Computed values

Formula & Space group & Case & Functional & Result \\
\hline
IrCa2O4 & Cmmm & - & SevenNet-0 (machine-learned potential) & incompressibility 93 GPa \\
PbAg2Br4(110) surface & C2/m & film thickness 12.7 Å & r2SCAN meta-GGA & computed direct band gap 2.988 eV \\
Pd4Cu5 & I4/mmm & (110) surface, 11.3 Å film & r2SCAN meta-GGA & computed band gap 0.00 eV \\
Ba2S & P4/nmm & neutral point defect Ba(i), 24-atom supercell & HISS & DOS within ~0.4 eV of E_F 0.603 states/eV per atom \\